{"formula": "Ag₂RhBa₂", "sg": "#12", "xc": "DFT (r2SCAN)", "electron occupation of the 5p subshell per barium atom": 6.0, "centre of gravity of the occupied Ba 5p states with respect to the Fermi energy [eV]": -13.91, "electron occupation of the 4d subshell per rhodium atom": 9.0, "centre of gravity of the occupied Rh 4d states with respect to the Fermi energy [eV]": -1.37, "electron occupation of the 4d subshell per silver atom": 9.9, "centre of gravity of the occupied Ag 4d states with respect to the Fermi energy [eV]": -4.77}